Formula & Symmetry & Case & Functional & Remark & Result \\
\hline
SbTe & P-3m1, #164 & Pd on the Sb site (site 2 of 3), 1 in 24 & r²SCAN & doubtful: the moment doesn't fit the electron count, so bands are partly filled on this k-mesh & net magnetic moment of the simulation cell (spin only) 1.222 μB; maximum atom-resolved spin moment 0.456 μB \\
CoPt6Sn & P4/mmm & neutral Pt vacancy (next to 2 Co, 8 Pt and 2 Sn), 32-atom cell, from the pure elements & GGA-PBEsol & - & defect formation enthalpy ΔH$_f$ 1.06 eV \\
intermetallic Sc$_2$Pd$_2$Pb & P4/mbm, #127 & Al on the Pb site, 1 in 6 & GGA-PBEsol & - & DOS within ~0.4 eV of E$_F$ 0.557 states/eV per atom \\
intermetallic Nb$_4$V$_2$Mo$_3$ & P-3m1, #164 & (10-10) face, 7.8 Å film & MS-B86bl & - & theoretical bandgap energy 0.00 eV \\
Th3P4-type Th$_3$As$_4$ & - & Bi on the As site, 6.25% Bi & HSE & - & a-axis lattice constant 8.905 Å; average bond length at the dopant site (9 nearest neighbors) 3.237 Å; per-atom volume change ΔV/V$_0$ 1.740 % \\
CdI2-type CaI2 & P-3m1 & - & r2SCAN+D3(BJ) & - & electron band mass 0.74 m₀ \\
copper(III) oxide (Cu$_2$O$_3$) & Fdd2, #43 & (010) face, 14.9 Å film & HSE & - & ionization potential 7.87 eV \\
chromium nitride (Cr$_4$N) & Fdd2, #43 & (110) face, 9.4 Å film & DFT-LDA & doubtful: it includes the strain energy of another functional's geometry & surface energy 3.21 J m⁻² \\
Hf2Zr2GaSi & C2 & - & r²SCAN & - & mean Zr–neighbor distance (15 nearest neighbors) 3.221 Å; mean Hf–neighbor distance (15 nearest neighbors) 3.220 Å \\
platinum arsenide (PtAs) & P6$_3$/mmc, #194 & (10-10) face, 10.1 Å film & GGA-PBEsol & doubtful & DOS within ~0.2 eV of E$_F$ 0.527 states/eV per atom \\
rubidium antimonide (RbSb) & P2$_1$/c, #14 & Si on the Sb site (8-fold site), 1 in 16 & r²SCAN & - & substitution energy E$_{sub}$ 1.55 eV \\
BiAlB$_2$O$_6$ & C2, #5 & - & HSE & - & theoretical maximum gap around the Fermi energy 5.637 eV; theoretical electronic gap between occupied and empty levels 5.637 eV \\
CaSnTeO$_6$ & P312, #149 & (11-20) face, 7.9 Å film & GGA-PBEsol & - & ionization potential 6.93 eV \\
beta-TaNO & P21/c & Lu substituting for Ta, 6.25% Lu & r2SCAN+rVV10 & - & net magnetic moment of the simulation cell (spin only) 1.999 μB; maximum atom-resolved spin moment 0.420 μB \\
BiAsS$_3$ & Pnma, #62 & - & HISS & - & theoretical bandgap energy 1.71 eV \\
Mn$_4$VFeGe$_2$N$_2$ & I422, #97 & - & PBEsol+DMFT & doubtful: the result may owe much to the strain of another method's geometry & highest long-lived on-site d-electron moment in the paramagnetic (PM) phase 2.423 μB; maximum instantaneous local moment of a d shell 2.942 μB \\